According to rev-vdW-DF2//r2SCAN+rVV10, the etch step (*Si)3SiH + OH(g) → (*Si)3Si• + H2O(g) (OH• taking H) on Si(111):H (1 H per top Si) (A_cell = 1.15 nm²) (remark: r2SCAN+rVV10 missed its lab check on barriers; a lower path may exist; no saddle was found; semilocal DFT tends to lower or remove radicals' barriers) has an overall barrier height (greatest energy of any state above any preceding one, desorption steps included) of 0.15 eV.
At the r2SCAN ΔSCF level, a Zn atom (neighbours O at 1.99, 2.00 and 2.06 Å; H at 1.62 Å; nearest metal In at 3.13 Å; 1.62 Å from the defect) at an O vacancy holding one H (charge +1; as H on metal; the missing O was bonded to 2 In and 1 Zn; nearest metals Zn at 1.9 Å, In at 2.2 Å, In at 2.6 Å, Zn at 2.7 Å and In at 3.3 Å) in amorphous In-Zn-O with In:Zn = 5:1 (remark: not checked against measurements; a learned potential made the glass; includes a lasting rearrangement of the glass; without the cell's charged background, about 0.2 eV higher per unit of positive charge) shows a Zn 2p chemical shift in binding energy, referenced to the average of all Zn sites in the defect-free film of 0.36 eV.
According to r2SCAN, the aluminum-fluorine pair (Al_{Si}–F_{O}) in zircon-type HfSiO4 (charge 0, Cs symmetry, local vibrational mode: the only one, in a phonon gap) (remark: may lie within the host's longitudinal optical band) has a kinetic energy distribution (KED) fraction for the Al atom in the defect of 0.15, a highest single-atom kinetic energy fraction of the mode among 3 O neighbors at 1.70 Å from the defect Al atom of 0.13, a kinetic energy distribution (KED) fraction for the 2nd most contributing of 3 O atoms located 1.70 Å from the defect Al of 0.13, a mode kinetic energy fraction on O at 1.70 Å from the defect Al atom (3rd highest value among 3 such neighbors) of 0.12 and a kinetic energy distribution (KED) fraction for the F atom in the defect of 0.07.
According to PBEsol on HSE06 geometries, the germanium-vacancy pair (Ge_{Y}–Va_{O}) in cubic Y2O3 (charge -2, spin 1/2, on the Y site with 6 O at a mean 2.28 Å, about C1 symmetry, nucleus: Y with 5 O at 2.23 to 2.29 Å, 3.24 Å from the atom with the most spin) (remark: the isotropic part lacks core polarization) has an isotropic hyperfine constant a of yttrium-89 of -9.27 MHz and a ⁸⁹Y uniaxial hyperfine constant (A∥ − a_iso)/2 of -1.63 MHz.
According to HISS, the fluorine-on-oxygen substitutional defect in InGaZnO4 (amorphous, low density, 4.75 g/cm³) (O site with Ga–O = 1.82 Å and In–O = 2.15, 2.16 Å before defect formation) (remark: a learned potential made the glass; not checked against measurements; one site in one model) has a Fermi level, counted upwards from the conduction band minimum, at which the ion takes two electrons and parts into a neutral O vacancy and a distant ion (charge +1) of -0.14 eV.
According to ωB97M-V//r2SCAN+rVV10, the ligand transfer F* + SiCl3(CH3) → Cl* + SiFCl2(CH3), which hands Cl to a top Mg atom (originally bonded to 5 F) on (110) surface of MgF2 (1.58 nm² slab cell) (remark: not checked against measurements) has an adsorption energy of the unreacted molecule (negative = exothermic) of -0.93 eV and a reaction energy from the separated reactants to the adsorbed products, before desorption of -0.70 eV.
According to LAK on r2SCAN geometries, Ge-doped GaP (F-43m, 6.25% of Ga sites substituted, 1.5×10²¹ cm⁻³) (periodic neutral impurities, r2SCAN lattice of the undoped host, spin-orbit coupling neglected) (remark: not checked against measurements) has a theoretical undoped host band gap of 2.241 eV.
According to r2SCAN+rVV10, the ligand transfer F* + SiHCl(CH3)2 → H* + SiFCl(CH3)2, which hands H to a top Ga atom (originally bonded to 3 F and 2 O) on surface-fluorinated β-Ga2O3(010), 11.6 F nm⁻² (1.37 nm² slab cell) (remark: this method missed its lab check on barriers; a more strongly bound state lies off this path; the surface is metastable, as it has a lower form) has an overall barrier height with desorption, max(E_j − E_i) for state j after state i of 0.99 eV.
According to r2SCAN ΔSCF on r2SCAN+rVV10 geometries, a surface O atom (bonded to 2 Zn, and to Sn of the adsorbate; 0.2 Å above the adsorbate-free surface's top heavy atom) beside the adsorbed product of the step O-Sn(OMe)3* + H2O → O-Sn(OH)(OMe)2* + MeOH (earlier: Sn(OMe)4 monomer binds at O-H and loses OMe as MeOH) on hydroxylated w-ZnO(0001) with a bridging OH coverage of 5.6 nm⁻² (at a coverage of 0.92/nm²) (remark: its lab check passed, but had no case like this; the slab has an unscreened polarization field; the slab's own field lowers the top's lines by roughly 0.2 eV against the substrate's; the product may have lower forms) has an O 1s binding energy (referenced to the vacuum level of the adsorbate-free surface, calibrated to one measured line) of 532.79 eV, an O 1s binding energy shift relative to the substrate peak of -0.49 eV and an O 1s core-level shift excluding final-state screening, relative to the same line of the substrate of -0.58 eV.
According to optB86b-vdW on r2SCAN geometries, Be_{i} migration in Ni3Si in #221 (remark: not checked against measurements) has an E_m in the (001) plane of 0.66 eV, a 3D migration barrier of 0.75 eV and a transition-state solution energy of Be, highest saddle, vs. elemental bulk Be of 2.71 eV.
At the HSE06 on r2SCAN geometries level, an O atom (neighbours Ga at 1.84 Å (which has 5 O), Ga at 2.01 Å (6 O), In at 2.14 Å (5 O), In at 2.33 Å (5 O); 2.84 Å from the defect) at an O vacancy holding one H (charge +1; as H on metal; the missing O was bonded to 4 In; nearest metals In at 2.2 Å, In at 2.4 Å, In at 2.6 Å, In at 2.7 Å and Ga at 2.9 Å) in amorphous In-Ga-O with In:Ga = 3:1 (remark: such values missed their lab check; a learned potential made the glass) shows a ¹⁷O quadrupole coupling C_Q (eQV_zz/h) of 2.74 MHz and a η (EFG) of 0.32.
At the HSE06 on r2SCAN geometries level, a Zn atom (bonded to 5 O; 2.90 Å from the defect) at an O vacancy (charge +2; the missing O was bonded to 4 Zn; nearest metals Zn at 1.9 Å, Zn at 2.1 Å, Zn at 2.4 Å, Zn at 2.9 Å and Zn at 2.9 Å) in amorphous In-Zn-O with In:Zn = 1:3 (remark: such values missed their lab check; a learned potential made the glass) shows a nuclear quadrupole coupling constant C_Q of ⁶⁷Zn of 12.6 MHz.
According to r2SCAN, an O atom (bonded to 1 In and 3 Zn; 3.78 Å from the defect) at an O vacancy holding one H (charge -1; as H on metal; the missing O was bonded to 1 In and 3 Zn; nearest metals Zn at 1.9 Å, Zn at 2.1 Å, In at 2.3 Å, Zn at 2.4 Å and Zn at 2.8 Å) in amorphous In-Zn oxide (In:Zn = 1:2) (remark: such values missed their lab check; a learned potential made the glass; it may ionize in a larger cell; metals trap two of the electrons, and in HSE06 such forms are almost never as stable as charge +1) has a ¹⁷O quadrupole coupling C_Q (eQV_zz/h) of 3.75 MHz and a η (EFG) of 0.37.
At the r2SCAN+rVV10 level, a 3-atom Sb cluster on TiN(111), with a full layer of O in the places of the next N (lowest heaped or upright form) (remark: an idealized termination) shows a r_min(Sb-Sb) within the cluster of 2.68 Å, a nearest-neighbor distance to a surface O atom of 2.09 Å, a sum of the Bader charges of the cluster atoms of 1.26 e, a net Hirshfeld spin moment of the cluster of 0.6 μ_B and an E_adh (vs. isolated cluster at its as-adsorbed geometry, positive if bound) of 1.40 eV.
According to r2SCAN with semicore states, an O atom (bonded to 2 In and 2 Zn at 1.98 to 2.17 Å) in amorphous In-Zn oxide (In:Zn = 1:1) (defect-free, quenched sample 6) (remark: such values missed their lab check; a learned potential made the glass; the sign means little, as η is near 1) has a ¹⁷O quadrupole coupling C_Q (eQV_zz/h) of 2.99 MHz.
At the harmonic transition-state theory on rev-vdW-DF2 level, CH3CHOH* dissociation to CH3CHO* + H* at the (111) surface of nickel (remark: this method missed its lab check on barriers) shows a lg(k_fwd/s⁻¹) at 200 °C of 8.1, a lg(k_fwd/s⁻¹) at 300 °C of 9.0, a lg(k_fwd/s⁻¹) at 400 °C of 9.7 and a base-10 logarithm of the per-site reverse rate constant in s⁻¹ at 300 °C and unit coverages of 3.9.
According to DD-r2SCAN, the phosphorus-vacancy pair (P_{Si}–Va_{Si}) in beta-SiC (most stable geometry for each charge state) (remark: not checked against measurements) has a lowest eigenvalue of the elastic dipole tensor in charge state -1, with the Fermi level at the VBM (positive for lattice expansion) of -3.3 eV, a middle eigenvalue of the elastic dipole tensor, charge state -1, E_F at the valence band maximum (positive for lattice expansion) of -2.7 eV and a largest principal elastic dipole component, q = -1, Fermi level referenced to and set at the VBM (positive sign for lattice dilation) of 5.8 eV.
According to HSE06 on r2SCAN geometries, an In atom (with a share of the trapped electrons; neighbours O at 2.15, 2.20, 2.22 and 2.28 Å; nearest metal Zn at 2.74 Å; 2.74 Å from the defect) at an O vacancy holding one H (charge -1; as H on metal; the missing O was bonded to 1 In and 3 Zn; nearest metals Zn at 1.8 Å, Zn at 2.0 Å, Zn at 2.2 Å, In at 2.7 Å and Zn at 3.0 Å) in amorphous In-Zn-O with In:Zn = 1:5 (remark: such values missed their lab check, which had only other elements; a learned potential made the glass; it may ionize in a larger cell; metals trap two of the electrons, and in HSE06 such forms are almost never as stable as charge +1; includes a lasting rearrangement of the glass) has a ¹¹⁵In NQCC (C_Q) of 137 MHz and a η (EFG) of 0.74.
At the r2SCAN+rVV10 level, O3 on fluorinated α-Al2O3(1-102) (8.2 terminal and 8.2 bridging F per nm²) (associative (non-dissociative) adsorption at 0.82 nm⁻²) (remark: the surface is metastable, as it has a lower form; a bond of the surface opens) shows a shortest interfacial O-Al bond, adsorbate O to substrate Al of 1.95 Å and a maximum adsorption-induced O–O bond length change of 0.082 Å.
According to harmonic transition-state theory on RPBE//rev-vdW-DF2, the reaction Ru(cymene)(chd)* → Ru(cyclo[C(CH(CH2)(CH3))CHCHC(CH3)CHCH])(chd)* + H* on Ru(10-15) precovered with 11.8 H per nm² (1.69 nm² cell, chd: 1,3-cyclohexadiene, cymene: p-cymene) (remark: the barrier may be far too high, as the path may not begin at the reactant's lowest pose; may be too fast, as any rise to the separated fragments isn't counted) has a log10(reaction probability per collision from the gas) at 300 °C, site blocking by the layer ignored of -22.3.
At the RPBE level, diffusive transport of silicon along the Σ3[1-10](111) symmetric tilt GB in rhodium (fcc) (remark: the same calculation in r2SCAN missed its lab check) shows a ΔE_seg (reference: most stable solute site in bulk Rh, negative = segregation favored) of -0.06 eV.
At the PBEsol (partly with r2SCAN force constants) + T-matrix and Boltzmann transport level, a calcium substitutional on indium in bixbyite In2O3 in #206 (C2 site of the In sublattice, net charge +1, 1x10^20 defects per cm^3, ignoring scattering by free electrons and holes) (remark: the same calculation in r2SCAN missed its lab check on dopants that give free carriers; the defect's scattering is probably a little low) shows a phonon thermal conductivity k_ph at room temperature for a Casimir length of 20 nm of 3.20 W/(m·K), a phonon thermal conductivity k_ph at room temperature for a Casimir length of 100 nm of 5.11 W/(m·K) and a phonon thermal conductivity k_ph at room temperature for a Casimir length of 1000 nm of 8.40 W/(m·K).
At the r2SCAN with semicore states level, an O atom (bonded to 1 In, 2 Ga and 1 Zn at 1.83 to 2.40 Å) in amorphous 2:1:3 indium-gallium-zinc oxide (quenched structure 6, no defects) (remark: such values missed their lab check; a learned potential made the glass) shows a ¹⁷O quadrupole coupling C_Q (eQV_zz/h) of 3.21 MHz.
At the PBE0-D3(BJ)/SMD//B3LYP-D4 with 12 explicit outer waters level, [Hf(OH)6]2- + C6H6O = [Hf(C6H5O)(OH)5]2- + H2O (aqueous) (ligand, in any protonation state: phenolate) (remark: not checked against measurements, and ωB97M-V/SMD's mean absolute error on binding constants is 2.5 log units; a structure keeps a stray imaginary mode) shows a log K at 25 °C of 5.1.
According to ωB97X-D3(BJ), gaseous S(NEtMe)2⁺ (doublet, cation of: bis(ethylmethylamido)sulfur) has a minimum S–N distance between central atom and ligand of 1.599 Å, a longest center-to-ligand S–N distance of 1.656 Å and a N–S–N valence angle of 109 degrees.
According to LAK with a full core hole on r2SCAN geometries, an O atom (neighbours Zn at 2.02 Å (which has 5 O), In at 2.18 Å (6 O), In at 2.25 Å (6 O), In at 2.25 Å (6 O)) in amorphous 3:1:1 indium-gallium-zinc oxide (pristine, quenched model 7, 1 eV broadening, energies calibrated against the measured ZnO peak) (remark: such values missed their lab check; a learned potential made the glass) has an O K-edge absorption onset at a cross section of 0.25 Mb of 531.83 eV, an intensity-weighted mean energy of the O K-edge absorption (528–548 eV) of 537.95 eV, a location of the 1st of 2 maxima in the O K-edge absorption cross-section of 533.5 eV and an energy of the 2nd of 2 maxima in the oxygen K-edge X-ray absorption spectrum of 539.0 eV.
At the ωB97M-V//ωB97X-D3(BJ) level, the gas-phase ion-pair formation e⁻ + GeF(hmds) → Ge(hmds)⁺ + F⁻ + e⁻ (hmds: bis(trimethylsilyl)amido) (remark: not checked against measurements) shows a thermodynamic threshold (T = 0 K) of 7.87 eV.
According to r2SCAN ΔSCF on r2SCAN+rVV10 geometries, an O atom (bonded to 2 O) of intact adsorbed O3 on aminated monoclinic HfO2(001), with 3.8 bridging NH2 and 3.8 bridging OH per nm² (coverage 0.95 per nm²) (remark: not checked against measurements; the surface is metastable, as it has a lower form; at best metastable, as a reacted form is lower; a bond of the surface opens) has an initial-state part of the O 1s shift (relative to O bonded to 2 O in gaseous O3) of -5.92 eV.
According to r2SCAN+rVV10, a shorted capacitor of polar (Pca21) HfO2 (111) between Ru(0001) electrodes (6 cation planes thick, hcp Ru strained to fit the film, abrupt single-domain model, polarization counted from cubic fluorite, with 1/2 O removed and 1/2 N added for each outermost cation at its top interface, polarized away from the top interface) (remark: not checked against measurements) has a P_⊥ (E = 0, mid-film structure, vs. cubic fluorite) of 34.7 μC cm⁻², an electric displacement field at the center of the film of 35.7 μC cm⁻², a perpendicular strain ε_⊥ at the centre of the film, measured from bulk with the same in-plane lattice of 0.0 % and a mean out-of-plane polar cation–anion displacement δ_z in the bulk crystal of 0.17 Å.
At the PBEsol ΔSCF on r2SCAN+rVV10 geometries level, an O atom (bonded to H and C, and to La of the surface; donating an H bond to O) of intact adsorbed acetylacetone (enol) on (0001)-oriented hexagonal La2O3 with a hydroxylated surface carrying 10.0 OH sites per nm² (at a coverage of 0.83/nm²) (remark: its lab check passed, but had no case like this; one of several forms of this termination; the surface is metastable, as it has a lower form; at best metastable, as a reacted form is lower; a bond of the surface opens; a little less sure, as it converged slowly) shows an O 1s binding energy (referenced to the vacuum level of the adsorbate-free surface, calibrated to one measured line) of 535.65 eV.
According to G0W0@ωB97X-D3(BJ)//ωB97X-D3(BJ), gaseous MnI2 (name: manganese diiodide) (remark: not checked against measurements) has an IE of occupied level 1, numbered from the top with degenerate levels merged of 9.7 eV, an IE of occupied level 2, numbered from the top with degenerate levels merged of 10.0 eV, an IE of occupied level 3, numbered from the top with degenerate levels merged of 10.1 eV, an IE of occupied level 4, numbered from the top with degenerate levels merged of 10.2 eV, an IE of occupied level 5, numbered from the top with degenerate levels merged of 10.7 eV and an IE of occupied level 6, numbered from the top with degenerate levels merged of 11.4 eV.
According to HSE06, the cadmium-lithium pair (Cd_{Ga}–Li_{i}) in GaN (charge +1, spin 1/2, about Cs symmetry, nucleus: Ga with 4 N at 1.94 to 1.95 Å, 1.95 Å from the atom with the most spin) (remark: the isotropic part lacks core polarization) has an A_iso(⁶⁹Ga) of -83.2 MHz and an anisotropic part (A∥ − a_iso)/2 of the ⁶⁹Ga hyperfine interaction of 1.67 MHz.